Simulation summary

crystal	symmetry	system	theory	result
SrSn4Te5	Immm	(103) surface, ending in half a plane of SrTe over SnTe	r2SCAN+rVV10	change in distance of the outermost Te atoms from the slab midplane on relaxation 0.01 Å; change in distance of the outermost Sr atoms from the slab midplane on relaxation -0.07 Å
Dy$_{4}$B$_{4}$O$_{11}$F$_{2}$	C2/c	(20-1) facet, BO (out of BOF) termination above F (out of BOF), O, O, O, B, DyO, Dy$_{2}$O, DyO, B, O, O, O, BOF, BOF and O	r²SCAN	change in distance of the outermost B atoms from the slab midplane on relaxation -0.41 Å; change in distance of the outermost O atoms from the slab midplane on relaxation -0.16 Å
BiCa$_{2}$Ba$_{2}$SbS	I4mm	(110) facet, half a layer of Ca termination above Ba$_{2}$BiSbS	r2SCAN+rVV10	change in distance of the outermost Ca atoms from the slab midplane on relaxation -0.58 Å
ZrNb3C4	R-3m	(0001) surface, ending in half a plane of Nb over C, Nb, C and Zr	r²SCAN	change in distance of the outermost Nb atoms from the slab midplane on relaxation -0.29 Å
ZnSrO$_{2}$	Pnma	(102) facet, O termination above ZnO, Zn and O	r²SCAN	change in distance of the outermost O atoms from the slab midplane on relaxation -0.23 Å
Sr(SCN)2	C2/c	(001) surface, ending in N over C	r²SCAN	change in distance of the outermost N atoms from the slab midplane on relaxation -0.20 Å
AlInZnO$_{4}$	Cmcm	(010) facet, 2 O termination above Zn	r²SCAN	change in distance of the outermost O atoms from the slab midplane on relaxation -0.04 Å
delafossite AgLuO$_{2}$	-	(01-15) facet, half a layer of Ag termination above O	r²SCAN	change in distance of the outermost Ag atoms from the slab midplane on relaxation -0.83 Å
La2MnPt3Si4	P-4m2	(112) surface, ending in Pt over Si	r²SCAN	change in distance of the outermost Pt atoms from the slab midplane on relaxation -0.32 Å
rock-salt HgTe	Fm-3m	(110) facet, HgTe termination above HgTe	r2SCAN+rVV10	change in distance of the outermost Te atoms from the slab midplane on relaxation 0.01 Å; change in distance of the outermost Hg atoms from the slab midplane on relaxation -0.17 Å
Y$_{3}$PTe$_{2}$	C2/m	(001) facet, half a layer of Te termination above 3 Y	r2SCAN+rVV10	change in distance of the outermost Te atoms from the slab midplane on relaxation -0.02 Å
PaRb$_{2}$F$_{7}$	C2/c	(20-1) facet, half a layer of F termination above half a layer of F and F	r²SCAN	change in distance of the outermost F atoms from the slab midplane on relaxation -0.26 Å
LuKS$_{2}$	R-3m	(10-11) facet, half a layer of K termination above S	r²SCAN	change in distance of the outermost K atoms from the slab midplane on relaxation 0.19 Å
Sn$_{4}$Ni$_{3}$	R-3m	(01-12) facet, Sn termination above Sn	r²SCAN	change in distance of the outermost Sn atoms from the slab midplane on relaxation -0.14 Å
NaYbP2S6	P-1	(010) surface, ending in S over P	r2SCAN+rVV10	change in distance of the outermost S atoms from the slab midplane on relaxation 0.18 Å
Fe3Ge4	C2/m	(31-2) surface, ending in Ge over Fe	r²SCAN	change in distance of the outermost Ge atoms from the slab midplane on relaxation -0.01 Å